Simulation summary

Within LDA, Ga₃AlP₂As₂ (space group R3m) is found to have a mean atomic volume of 21.0 Å3/atom. Within SOGGA11, antiperovskite Ni₃CuN is found to have a mean atomic volume of 10.7 Å3/atom. Within r²SCAN+rVV10, Mg₂Cd₃Se₅ (space group I4̄m2) (+0.5% equibiaxial strain in (001)) is found to have a mean atomic volume of 27.5 Å3/atom. CoPtB₂ (space group Amm2) was studied in PBEsol, where its mean atomic volume equals 9.1 Å3/atom. Within r²SCAN+SOC, SrYPtGa (space group Amm2) is found to have a mean atomic volume of 26.1 Å3/atom. NbRh₂Zn (space group I4/mmm) was studied in revTPSS, where its mean atomic volume equals 14.4 Å3/atom. Within HSE06, Sc₂InAl₂N₅ (space group I4mm) is found to have a mean atomic volume of 10.5 Å3/atom. PdCd₂ (space group P3̄m1) was studied in LDA, where its mean atomic volume equals 17.5 Å3/atom. LiS (space group P6̄m2) was studied in HSE06, where its mean atomic volume equals 16.8 Å3/atom. N2H8AtCl (space group F-43m) (at 3 GPa) was studied in PET-MAD-S 1.6 (machine-learned potential), where its mean atomic volume equals 10.8 Å3/atom. NbAgAu₃ (space group Cm) was studied in r²SCAN+SOC, where its mean atomic volume equals 17.3 Å3/atom. Within LAK, SnAs (space group P6₃/mmc) is found to have a mean atomic volume of 30.1 Å3/atom.